interstitial H in amorphous In-Ga-Zn oxide (In:Ga:Zn = 1:4:1), mean over samples | HSE06 + transition-state theory with r2SCAN prefactors (remark: a learned potential made the glass; the activation energy is too high, to judge by measurements) | base-10 logarithm of the defect diffusivity in cm²/s at 100 °C, Fermi energy at the conduction band edge, with trapping at charge -1: -20.1 | base-10 logarithm of the defect diffusivity in cm²/s at 200 °C, Fermi energy at the conduction band edge, with trapping at charge -1: -16.1 | base-10 logarithm of the defect diffusivity in cm²/s at 300 °C, Fermi energy at the conduction band edge, with trapping at charge -1: -13.6 | base-10 logarithm of the defect diffusivity in cm²/s at 400 °C, Fermi energy at the conduction band edge, with trapping at charge -1: -11.8